First-principles data

ordered K0.875Na0.125Si (No. 205)
functional: DFT-r2SCAN
magnetic moment: 0.0 μ_B/atom

Be4FeGa (No. 216)
functional: PBEsol+DMFT at 600 K with a fixed double counting
proportion of states on the magnetic ions at the poorer edge of the DMFT band gap, defined as 0 if the gap is absent or set by a broad band: 0.0 %